Simulation summary

Task: estimate the r2SCAN result for Sr₂Fe₂OS₂H₂ [I4/mmm, no. 139] (lattice fixed to that of Sr₂Fe₂OS₂F₂).
Answer: calculated band gap 0.0 eV

Task: estimate the r²SCAN+D3(BJ) result for CaScZn₄ [Pmmm, no. 47] ((001)-plane biaxial strain: +2%, cell clamped out of plane).
Answer: calculated band gap 0.0 eV

Task: estimate the r2SCAN result for InAl₂N₃ [I4̄m2, no. 119] (at 5 GPa).
Answer: a-axis length 3.201 angstrom, c-axis length 13.66 angstrom, crystal density 5.004 g/cm3, mean nearest-neighbour distance 1.929 angstrom, minimum first-shell coordination distance d_min of In 2.118 angstrom and maximum first-shell bond length around indium 2.118 angstrom

Q: What does PBEsol give for TiGaSi [Cmcm, no. 63] (remark: without LO-TO splitting)?
A: The maximum zone-center phonon frequency (no LO-TO splitting) is 399 1/cm.

Q: What does PBEsol give for Mg2C3 [C2/m]?
A: The E_f is 0.2 eV per atom.
In experiments on Mg2C3 (Pnnm), the formation enthalpy is 79.5 kJ/mol (298 K).

Task: estimate the PBEsol result for HgBr₃ [C2, no. 5].
Answer: calculated band gap 1.8 eV

Task: estimate the WC result for SrMgZn₂Ga [Imm2, no. 44].
Answer: volume 21 Å3/atom

Q: What does MACE-MPA-0 (machine-learned potential) give for Pd5Ge [C2/m]?
A: The volume is 15 Å3/atom.

Q: What does PBEsol give for MgZrIrMn [F4̄3m, no. 216]?
A: The c12 is 116.1 GPa, the c44 is 86.34 GPa, the highest spin magnetic moment among all atomic sites is 3.219 Bohr magnetons and the ν_VRH is 0.344.

Q: What does r2SCAN give for AgCuAl₂O₄ [P6̄m2, no. 187] (under biaxial strain of +1% in the (0001) plane) (remark: without LO-TO splitting)?
A: The maximum zone-center phonon frequency (no LO-TO splitting) is 823 1/cm.

Task: estimate the PBEsol result for Pb₃ZnSTe₂Se [Pm, no. 6] (under uniaxial strain of +1.2% in the [001] direction).
Answer: calculated direct gap E_g,dir 0.487 eV

Task: estimate the PBEsol+SOC result for Pt₂CdAl [P4/mmm, no. 123].
Answer: E_f -0.7 eV per atom

Task: estimate the HSE06 result for Ti₅Pt [Cmmm, no. 65].
Answer: calculated band gap 0.0 eV

Task: estimate the PBEsol result for PuCl3 [P63/m] (+4.5% biaxial strain in the (0001) plane).
Answer: highest spin magnetic moment among all atomic sites 4.730 Bohr magnetons, E_strain 13.43 meV/atom and mean in-plane stress (negative in compression) 1.729 GPa

Task: estimate the PBEsol result for RuAsSe [P2₁/c, no. 14].
Answer: volume 17 Å3/atom

Task: estimate the r²SCANh result for HfO2 [C2/m].
Answer: calculated direct gap E_g,dir 6.668 eV
When HfO2 (phase not stated) is measured, the smallest direct gap is 5.9 eV.